{"formula": "Tl2MgAs2", "sg": "R-3m", "xc": "PBE", "frequency of the lowest Γ-point optical mode (negative values denote imaginary frequencies) [cm⁻¹]": 31.36}
{"formula": "GaB2PAs2", "sg": "P3m1", "xc": "PBEsol", "frequency of the lowest Γ-point optical mode (negative values denote imaginary frequencies) [cm⁻¹]": 75.54}
{"formula": "ZnHgTe2", "sg": "P-4m2", "xc": "PBE", "frequency of the lowest Γ-point optical mode (negative values denote imaginary frequencies) [cm⁻¹]": 28.08}
{"formula": "HfSeO", "case": "sheet, isotropic in-plane strain of +2%", "xc": "PBEsol", "frequency of the lowest Γ-point optical mode (negative values denote imaginary frequencies) [cm⁻¹]": 126.3}